Formula; Symmetry; System; Theory; B0 [GPa]; experimental value
cubic intermetallic ScGa; Pm-3m; -; PBE; 77; -
wurtzite cadmium(II) sulfide; P63mc; -; MACE-MPA-0 (machine-learned potential); 51; bulk modulus = 59 GPa
tetragonal barium zirconium tin oxide (Ba2ZrSnO6); P4/mmm; -; PBEsol; 159; -
rhombohedral GaBPSb; R3m; -; MACE-MPA-0 (machine-learned potential); 53; -
triclinic HfPbGeSiO8; P-1; -; PET-MAD-S 1.6 (machine-learned potential); 221; -
trigonal indium gallium aluminum phosphide (In2Ga3AlP6); P3m1; -; SevenNet-0+D3(BJ) (machine-learned potential); 75; -
tetragonal intermetallic Ru2Co3Ni3; P-4m2; -; PET-OMat-S (machine-learned potential); 172; -
cubic platinum palladium silicide (PtPdSi); F-43m; at the lattice parameters of PtCoSi; PET-OMat-S (machine-learned potential); 315; -
orthorhombic intermetallic Cu6SnPb; Pmm2; -; PET-MAD-S 1.6 (machine-learned potential); 97; -
R8 Ge; R-3; -; PET-MAD-S 1.6 (machine-learned potential); 59; Ge (4-coordinated, Fd-3m): bulk modulus = 75 GPa
trigonal copper scandium gallium oxide (Cu2ScGaO4); P-3m1; -; PBE; 137; -
orthorhombic TaSbO5; Cmcm; -; PBEsol; 206; -
Cd5Se4Te; I-4m2; -; LDA; 62; -
cubic intermetallic TaMnCoAl; F-43m; -; PBE; 213; -
rhombohedral lead silicide (Pb3Si7); R3m; -; PET-MAD-S 1.6 (machine-learned potential); 62; -
tetragonal Zn4HfSiO8; I-4; -; PBEsol; 123; -
α-tin; -; -; WC; 43; bulk modulus = 42.6 GPa (α (diamond cubic))
fcc ruthenium metal; -; -; PBEsol; 342; Ru (hcp, P63/mmc): bulk modulus = 320.8 GPa
Y2TaNbO8; C2; -; MACE-MPA-0 (machine-learned potential); 141; -
rhombohedral lithium zirconium molybdenum oxide (Li2ZrMoO6); R3; -; PET-OMAD-S (machine-learned potential); 101; -
trigonal lead cadmium sulfide (Pb2CdS3); P-3m1; -; PET-MAD-S 1.6 (machine-learned potential); 62; -
tetragonal barium tin titanium oxide (Ba3Sn2TiO9); P4/mmm; -; rigid-ion Morse (force field); 156; -
cubic intermetallic LiPtInGa; F-43m; -; PET-OMAD-S (machine-learned potential); 103; -
cubic tungstic oxide (WO3); Pm-3m; -; PET-OMat-S (machine-learned potential); 220; WO3 (P21/c): bulk modulus = 27 GPa